Computed values

We ran r2SCAN on CuGa2Se4 (I-42m, no. 121) and found that its real part of the dielectric constant at a wavelength of 633 nm is 4.4 and its ε″(633 nm) is 1.4.
We ran r2SCAN on AsBiNi2 (Pbcm, no. 57) and found that its As 4s PDOS per atom integrated over occupied states is 1.7, its occupied As 4s band center relative to the Fermi level is -11.73 eV, its As 4p PDOS per atom integrated over occupied states is 3.7 and its occupied As 4p band center relative to the Fermi level is -4.30 eV.
We ran r2SCAN shifted to the HSE06 gap on Fr2Cu3SnF12 (R-3m) and found that its n_o(589 nm) is 1.53 and its n_c(589 nm) is 1.46.
When HfRh4VZn2 (P4/mmm, no. 123) is calculated with r2SCAN, the spontaneous magnetization is 0.090 T and the spin polarization at the Fermi level is 53 %.
When ErHoO2S (P3m1, no. 156) is calculated with HSE06 (remark: 4f levels left out), the theoretical E_g is 4.14 eV.
When As3CsSi3 (Pbam, no. 55) is calculated with r2SCAN+rVV10, the electron effective mass along c is 0.14 m_0, the electron effective mass along b is 2.5 m_0 and the effective mass of electrons along the crystallographic a axis is 6.9 m_0.
We ran r2SCAN on CoFeHfTa (F-43m, no. 216) and found that its Hf 5d PDOS per atom integrated over occupied states is 3.2, its occupied Hf 5d band center relative to the Fermi level is -2.74 eV, its Ta 5d PDOS per atom integrated over occupied states is 4.0, its occupied Ta 5d band center relative to the Fermi level is -2.67 eV, its Fe 3d PDOS per atom integrated over occupied states is 6.9 and its occupied Fe 3d band center relative to the Fermi level is -1.96 eV.
When C32H18F20O6U (P-1, no. 2) is calculated with r2SCAN+rVV10, the net spin moment is 0.00 Bohr magnetons per atom.
We ran r2SCAN on CrIr5V4 (P4/mmm, no. 123) and found that its Cr-site μ_spin magnitude (incl. SOC) is 2.67 μ_B.
When MoO5Pa (C2/c, no. 15) is calculated with r2SCAN, the average Bader charge of Pa is 3.02 e, the average Bader charge of Mo is 2.68 e and the average Bader charge of O is -1.14 e.
We ran r2SCAN+rVV10 on C8H7NO4 (P21/c) and found that its average Bader charge of C is 0.29 e, its average Bader charge of H is 0.10 e, its average Bader charge of O is -0.85 e and its average Bader charge of N is 0.36 e.
When Ta5RuRh4 (P4/mmm) is calculated with r2SCAN, the DOS at the Fermi level is 0.81 per eV per atom.